First-principles data

crystal, case, theory, remark, result
gas-phase dissociative ionization e⁻ + InMeF(dmp) → InMeF + dmp⁺ (rearranged) + 2 e⁻, dmp: 3-dimethylaminopropyl, B2GP-PLYP-D3(BJ)//ωB97X-D3(BJ), not checked against measurements, 0 K thermochemical threshold energy 8.28 eV
(0001) face of beta-Si3N4 carrying 6.0 NH2 sites and 6.0 NH sites per nm², "band of the symmetric N-H stretch of weakly hydrogen-bonded NH2 bonded to Si (4 modes per cell) at the reacting site after the step N-H* + MoF6 → N-MoF5* + HF, slab model with a cell area of 1.5 nm²", DFT-PBEsol, the product may have lower forms, bond length averaged over the stretching bonds 1.023 Å